Calculated properties

A neutral Mg vacancy (site 1 of 4) in Mg7CuO8 [P4/mmm] (32-atom cell, from the pure elements) was studied in GGA-PBEsol (remark: doubtful: a missing or small moment may come from starting with too little spin, or none), where its formation energy equals 5.41 eV.
Hf2CuZn6 [P-3m1] was studied in r²SCAN-L, where its density of states within about 0.4 eV of the Fermi level equals 0.601 states/eV per atom.
Within GGA-PBEsol, Zr4CoPt [I422] is found to have a bulk modulus of 141 GPa.
Within rev-vdW-DF2, a (110) slab of Mg5Zn [P4/mmm] (11.2 Å film) is found to have a work function of 4.00 eV.
Within PBE0, Ru2SiGe [P21] (remark: doubtful: it includes the strain energy of another functional's geometry) is found to have an energy of mixing from RuSi and RuGe in the P213 structure of 14.03 meV/atom.
A 2D sheet of Ag2HfCl6 [P-31m] (1 layer) was studied in HISS+SOC, where its calculated band gap equals 4.86 eV.
The (001) surface of ScCrO3 [Pnma] (10.0 Å film) was studied in GGA-PBEsol (remark: not the ground state), where its surface energy equals 1.76 J/m².
A (110)-cut slab of AuAg4 (about 9 Å thick ({210} on the underlying cubic axes), with In for the outermost Ag) was studied in GGA-PBEsol, where its work function equals 4.19 eV.
Within GGA-PBEsol, an Ir_Te center in TeO3 [R-3c] (1 in 8) is found to have a net spin moment of the cell of 3 μB and a largest spin moment on one atom of 1.279 μB.
Zr4H3F [I-42m] was studied in r²SCAN, where its density equals 5.787 g/cm³, its mean distance to the nearest neighbour equals 2.050 Å, its lattice constant a equals 4.695 Å, its lattice constant c equals 10.07 Å, its mean distance from H to its 4 nearest neighbours equals 2.058 Å and its mean distance from F to its 4 nearest neighbours equals 2.165 Å.
Within HSE, a (100) slab of CoAgAl2 [I-4m2] (11.0 Å film) (remark: doubtful: it includes the strain energy of another functional's geometry) is found to have a surface energy of 1.52 J/m².
Within GFN1-xTB (tight binding), a neutral Ti vacancy (site 2 of 2) in Ti2Se3 [P21/m] (30-atom cell) (remark: doubtful: it relaxed to a cell whose proportions differ from the given one's by over 8%) is found to have a density of states within about 0.4 eV of the Fermi level of 2.438 states/eV per atom.
Within SevenNet-l3i5 (machine-learned potential), CaMgYZn [F-43m] is found to have a shear modulus (Hill average) of 17.30 GPa, a Young's modulus (Hill average) of 44.97 GPa, an elastic constant C11 of 53.46 GPa, an elastic constant C12 of 29.40 GPa, an elastic constant C44 of 22.06 GPa and a Poisson's ratio (Hill average) of 0.300.
A neutral Ni vacancy (site 4 of 4) in CoPd3Ni4 [Pm] (32-atom cell) was studied in GGA-PBEsol, where its mean outward shift of the defect site's first shell of neighbours equals -0.013 Å and its largest shift of a host atom equals 0.109 Å.
An Y_Ca center in rutile-type CaCl2 (1 in 8) was studied in SevenNet-0 (machine-learned potential), where its substitution energy equals 0.52 eV.
A (11-20) slab of PdAg5Sn2 [P3m1] (6.1 Å film) was studied in r²SCAN, where its density of states within about 0.2 eV of the Fermi level equals 0.294 states/eV per atom.